DFT results

compound, system, theory, remark, total magnetization for charge state q = +2 [Bohr magnetons]
wurtzite GaN, V(Ga)-B(Ga) pair, HSE06, B_Ga–v_Ga(+2) can rearrange into a lower defect; the host may rearrange around B_Ga–v_Ga(+2); B_Ga–v_Ga can rearrange into a lower defect; another spin is within 0.1 eV, 1